r²SCAN with HSE06 band edges predicts that antisite silicon on the hafnium sublattice in HfSnSi$_2$O$_7$ [C2] (growth conditions giving the lowest defect formation energy) has a charge-state +1 formation energy (E$_F$ at the VB maximum) of 0.98 eV and a charge-state 0 formation energy (E$_F$ at the VB maximum) of 2.53 eV.
r²SCAN with HSE06 band edges predicts that tungsten on the antimony site in Li$_3$Zn$_2$SbO$_6$ [C2/m] (growth conditions giving the lowest defect formation energy) has a charge-state +1 formation energy (E$_F$ at the VB maximum) of -1.60 eV, a charge-state 0 formation energy (E$_F$ at the VB maximum) of 2.04 eV and a charge-state -1 formation energy (E$_F$ at the VB maximum) of 6.35 eV.
r²SCAN with HSE06 band edges gives Al on Ti's site in PbTi3O7 [P21/m] (site 2e at 0.69 0.25 0.57, in the growth that favours it most) (remark: further charges may be stable) a charge-state -1 formation energy (E$_F$ at the VB maximum) of 1.78 eV.
r²SCAN with HSE06 band edges gives interstitial strontium in calcium ferrite-type SrIn$_2$O$_4$ (growth conditions giving the lowest defect formation energy) (remark: further charges may be stable) a charge-state +2 formation energy (E$_F$ at the VB maximum) of 0.56 eV.
r²SCAN with HSE06 band edges predicts that O vacancy in Cd3ZnO4 [Pmn21] (site 4b at 0.23 0.68 0.6, in the growth that favours it most) (remark: further charges may be stable) has a charge-state +1 formation energy (E$_F$ at the VB maximum) of -0.92 eV and a charge-state 0 formation energy (E$_F$ at the VB maximum) of 0.34 eV.
r²SCAN with HSE06 band edges predicts that silicon on the tantalum site in B-Ta$_2$O$_5$ (growth conditions giving the lowest defect formation energy) has a charge-state +3 formation energy (E$_F$ at the VB maximum) of -1.59 eV and a charge-state +2 formation energy (E$_F$ at the VB maximum) of 0.67 eV.
r²SCAN with HSE06 band edges predicts that antisite fluorine on the nitrogen sublattice in Ba$_2$BN$_2$F [Pnma] (4c site at fractional coordinates (0.31, 0.25, 0.74), growth optimized for forming this defect) has a charge-state +2 formation energy (E$_F$ at the VB maximum) of -0.40 eV and a charge-state +1 formation energy (E$_F$ at the VB maximum) of 0.85 eV.
r²SCAN with HSE06 band edges gives gadolinium on the lanthanum site in La$_6$WO$_{12}$ [R$\bar{3}$] (growth conditions giving the lowest defect formation energy) (remark: further charges may be stable) a charge-state +1 formation energy (E$_F$ at the VB maximum) of -0.76 eV and a charge-state 0 formation energy (E$_F$ at the VB maximum) of 0.15 eV.
r²SCAN with HSE06 band edges gives antisite sulfur on the oxygen sublattice in La$_3$ONS$_2$ [C2/m] (growth conditions giving the lowest defect formation energy) a charge-state +1 formation energy (E$_F$ at the VB maximum) of 0.62 eV and a charge-state 0 formation energy (E$_F$ at the VB maximum) of 1.18 eV.
r²SCAN with HSE06 band edges gives magnesium on the copper site in wurtz-stannite Cu$_2$CdSiSe$_4$ (growth conditions giving the lowest defect formation energy) (remark: further charges may be stable) a charge-state -1 formation energy (E$_F$ at the VB maximum) of 3.57 eV.
r²SCAN with HSE06 band edges predicts that Sb on W's site in WO3 [P21/c] (in the growth that favours it most) has a charge-state +2 formation energy (E$_F$ at the VB maximum) of 0.46 eV, a charge-state 0 formation energy (E$_F$ at the VB maximum) of 2.12 eV and a charge-state -1 formation energy (E$_F$ at the VB maximum) of 3.10 eV.
r²SCAN with HSE06 band edges predicts that carbon on the oxygen site in NiAs-type BaO (growth conditions giving the lowest defect formation energy) has a charge-state +3 formation energy (E$_F$ at the VB maximum) of -2.76 eV.
r²SCAN with HSE06 band edges predicts that Co on Al's site in La4Al2O9 [P21/c] (site 4e at 0.15 0.19 0.62, in the growth that favours it most) has a charge-state 0 formation energy (E$_F$ at the VB maximum) of 0.23 eV.
r²SCAN with HSE06 band edges gives titanium on the tantalum site in Li$_8$TaNb$_7$O$_{24}$ [R3] (growth conditions giving the lowest defect formation energy) (remark: further charges may be stable) a charge-state +3 formation energy (E$_F$ at the VB maximum) of -1.94 eV and a charge-state +2 formation energy (E$_F$ at the VB maximum) of -0.83 eV.
r²SCAN with HSE06 band edges predicts that nickel on the tungsten site in Na$_3$Ag$_3$W$_2$O$_6$F$_6$ [R$\bar{3}$] (chemical potential limit: equilibrium with host decomposition phases) has a charge-state +2 formation energy (E$_F$ at the VB maximum) of 2.29 eV, a charge-state +1 formation energy (E$_F$ at the VB maximum) of 2.51 eV, a charge-state 0 formation energy (E$_F$ at the VB maximum) of 3.28 eV, a charge-state -1 formation energy (E$_F$ at the VB maximum) of 4.78 eV, a charge-state -2 formation energy (E$_F$ at the VB maximum) of 6.89 eV and a charge-state -3 formation energy (E$_F$ at the VB maximum) of 10.05 eV.
r²SCAN with HSE06 band edges predicts that interstitial boron in MgB$_2$C$_2$ [Cmce] (growth conditions giving the lowest defect formation energy) (remark: further charges may be stable) has a charge-state +3 formation energy (E$_F$ at the VB maximum) of 0.99 eV, a charge-state +2 formation energy (E$_F$ at the VB maximum) of 1.70 eV, a charge-state +1 formation energy (E$_F$ at the VB maximum) of 2.34 eV, a charge-state 0 formation energy (E$_F$ at the VB maximum) of 3.31 eV, a charge-state -1 formation energy (E$_F$ at the VB maximum) of 4.50 eV and a charge-state -2 formation energy (E$_F$ at the VB maximum) of 6.26 eV.
r²SCAN with HSE06 band edges gives interstitial nitrogen in Ca$_4$TiN$_4$ [P$\bar{1}$] (growth conditions giving the lowest defect formation energy) a charge-state +3 formation energy (E$_F$ at the VB maximum) of 1.13 eV and a charge-state +2 formation energy (E$_F$ at the VB maximum) of 0.52 eV.
r²SCAN with HSE06 band edges gives Cl on O's site in Sc4In2O9 [P-3c1] (site 6f at 0.31 0 0.25, in the growth that favours it most) a charge-state +1 formation energy (E$_F$ at the VB maximum) of -1.20 eV.
r²SCAN with HSE06 band edges gives zirconium on the lanthanum site in LaRhO$_3$ [Pnma] (growth conditions giving the lowest defect formation energy) (remark: further charges may be stable) a charge-state +1 formation energy (E$_F$ at the VB maximum) of -0.16 eV.
r²SCAN+rVV10 with HSE06 band edges predicts that antimony on the bismuth site in BiF$_5$ [I4/m] (chemical potential limit: equilibrium with host decomposition phases) has a charge-state +1 formation energy (E$_F$ at the VB maximum) of -1.18 eV and a charge-state 0 formation energy (E$_F$ at the VB maximum) of 0.25 eV.
r²SCAN+rVV10 with HSE06 band edges gives silicon on the vanadium site in shcherbinaite (V$_2$O$_5$) (growth conditions giving the lowest defect formation energy) a charge-state +2 formation energy (E$_F$ at the VB maximum) of 0.01 eV, a charge-state 0 formation energy (E$_F$ at the VB maximum) of 2.85 eV and a charge-state -1 formation energy (E$_F$ at the VB maximum) of 4.81 eV.
r²SCAN with HSE06 band edges predicts that interstitial barium in BaMo$_3$O$_{10}$ [P2$_1$/c] (growth conditions giving the lowest defect formation energy) (remark: further charges may be stable) has a charge-state +2 formation energy (E$_F$ at the VB maximum) of -1.80 eV and a charge-state +1 formation energy (E$_F$ at the VB maximum) of 0.95 eV.
r²SCAN with HSE06 band edges gives Mn on Sn's site in ilmenite-type MgSnO3 [R-3] (in the growth that favours it most) a charge-state +3 formation energy (E$_F$ at the VB maximum) of -0.62 eV, a charge-state +1 formation energy (E$_F$ at the VB maximum) of -0.40 eV and a charge-state 0 formation energy (E$_F$ at the VB maximum) of 0.53 eV.
r²SCAN with HSE06 band edges predicts that Nb on Ti's site in normal spinel Mg2TiO4 [Fd-3m] (in the growth that favours it most) has a charge-state +1 formation energy (E$_F$ at the VB maximum) of -3.84 eV, a charge-state 0 formation energy (E$_F$ at the VB maximum) of 1.30 eV and a charge-state -1 formation energy (E$_F$ at the VB maximum) of 7.16 eV.